Computed values

Formula; Space group; Case; Method; Remark; Result
Er-Ni-Al compound ErNiAl₄; Cmcm; -; DFT (r2SCAN); 4f moments left out; net magnetization 0.00 Bohr magnetons per atom
OsAs4; C2/m; -; DFT (r2SCAN); -; ΔEf -0.13 eV atom⁻¹
ordered Hg₀.₂₅Cd₀.₇₅Te; I4̄2m; -; r²SCAN+rVV10; -; "ρ 6.28 g cm⁻³; decomposition energy ΔEd (compound minus competing phases) 3 meV per atom; E_coh 2.27 eV atom⁻¹"
CoAs2O6; P-31m; -; Boltzmann equation in the hybrid HSE06; without scattering by spins; "max/min LTC anisotropy at 300 K (DFT-HSE06 + BTE) 2.18; phonon thermal conductivity κph in the direction where it is lowest, from the Boltzmann equation with HSE06 at 300 K 10.70 W m⁻¹ K⁻¹; Tr(κph)/3 at 300 K at the HSE06 level 19.11 W m⁻¹ K⁻¹"
Gd2Te3; Pnma; (100) surface; DFT (r2SCAN); -; IP 5.16 eV
barium strontium molybdenum oxide Ba₂SrMoO₆; P2₁/c; (113̄) surface; DFT (r2SCAN); -; surface energy per unit area 0.85 J/m2
scheelite PrVO₄; -; -; fully quasi-harmonic phonons in HSE06 (with r²SCAN's k-mesh correction); -; directionally averaged coefficient of linear thermal expansion at 300 K from HSE06 within the full quasiharmonic approximation 7.5 ppm/°C
yttrium gold germanide Y₄Au₃Ge; Pmm2; -; DFT (r2SCAN); -; "ρ 8.88 g cm⁻³; decomposition energy ΔEd (compound minus competing phases) 22 meV per atom; E_coh 4.78 eV atom⁻¹; total density of states (TDOS) at EF 0.55 per eV per atom"
CaMoN3; C2/m; (100) surface; DFT (r2SCAN); -; surface energy per unit area 0.87 J/m2
Ba₃As₂P; P6̄2m; -; DFT (r2SCAN); -; "r2SCAN-BTE κl ∥ a at 300 K 2.41 W m⁻¹ K⁻¹; BTE-calculated b-direction phonon thermal conductivity κph at 300 K in r2SCAN 2.41 W m⁻¹ K⁻¹; c-axis phonon thermal conductivity κph at T = 300 K (Boltzmann transport equation, r²SCAN meta-GGA) 2.42 W m⁻¹ K⁻¹; MFP below which phonons contribute 50% of κ_lat at 300 K (r²SCAN, BTE) 26.8 nm; average LTC at 300 K excluding isotope scattering, from r2SCAN Boltzmann transport calculations 2.42 W m⁻¹ K⁻¹; relative weight of four-phonon processes in the scattering of heat-conducting phonons at 300 K (r2SCAN Boltzmann transport) 5.6 %"
strontium tungsten oxide Sr₃WO₆; P2₁/c; -; r²SCANh; -; atomic volume 14.7 Å³ per atom
Ni-In-Sn compound Ni₃InSn₂; P6/mmm; -; the bands' velocities (r²SCAN, with PBEsol's spin-orbit correction); -; plasma frequency (r2SCAN, with any SOC correction) 4.44 eV
Ga₄GeS₄; Pa3̄; -; r²SCAN+rVV10; -; "r2SCAN-BTE κl ∥ a at 300 K 8.79 W m⁻¹ K⁻¹; BTE-calculated b-direction phonon thermal conductivity κph at 300 K in r2SCAN 8.79 W m⁻¹ K⁻¹; c-axis phonon thermal conductivity κph at T = 300 K (Boltzmann transport equation, r²SCAN meta-GGA) 8.79 W m⁻¹ K⁻¹; MFP below which phonons contribute 50% of κ_lat at 300 K (r²SCAN, BTE) 302.4 nm; average LTC at 300 K excluding isotope scattering, from r2SCAN Boltzmann transport calculations 8.95 W m⁻¹ K⁻¹; relative weight of four-phonon processes in the scattering of heat-conducting phonons at 300 K (r2SCAN Boltzmann transport) 4.0 %"
Ba2HfO4; I4/mmm; -; r²SCAN0, of the electrons alone, at long wavelengths; -; "optical anisotropy Δn 0.020; index of refraction 1.926"
mercury zinc selenide HgZn₂Se₃; Cc; -; r²SCAN+rVV10; -; "ρ 6.45 g cm⁻³; decomposition energy ΔEd (compound minus competing phases) 15 meV per atom; E_coh 2.66 eV atom⁻¹"
brunogeierite (Fe₂GeO₄); -; temperature: 300; hybrid DFT (HSE06); without scattering by spins, k-mesh untested; "BTE-calculated κ_latt in the direction of easiest heat flow at 300 K (DFT-HSE06) 11.89 W m⁻¹ K⁻¹; directionally averaged lattice thermal conductivity κL of the isotopically pure crystal at 300 K from the HSE06 phonon BTE 11.61 W m⁻¹ K⁻¹; HSE06 lattice thermal conductivity in the a direction at 300 K from the phonon BTE 11.89 W m⁻¹ K⁻¹; lattice contribution to the thermal conductivity along b at 300 K (Boltzmann transport, HSE06 hybrid functional) 11.89 W m⁻¹ K⁻¹; phonon thermal conductivity along c at 300 K from Boltzmann transport calculations with the HSE06 hybrid functional 10.77 W m⁻¹ K⁻¹"